Within DFT (r2SCAN), Co2 Y1 in P6/mmm, #191 is found to have an Y-4d N(E_F) per eV per Y atom of 0.18 and a Co-3d N(E_F) per eV per Co atom of 0.24.

Within DFT (r2SCAN), Cu2 Hf1 Mn1 S4 in I-42m, #121 is found to have a Néel transition temperature of 1.8 K, a mean-field estimate of the ordering temperature of 15 K and a Curie-Weiss temperature θ_CW of -46 K.

KTiF4 in Pnma was studied in r2SCAN+U, where its m_e*[001] equals 15 mₑ and its electron effective mass along b equals 32 mₑ.

Within r2SCAN + SOC, iron trialuminide (FeAl3) in P42/mnm, #136 is found to have a magnitude of the valence-band spin splitting of 0.00 meV, a spin-splitting parameter α of the valence band of 0.00 eV Å, a spin-orbit-induced spin splitting in the conduction band of 0.00 meV and a spin-splitting coefficient α_CB of 0.00 eV Å.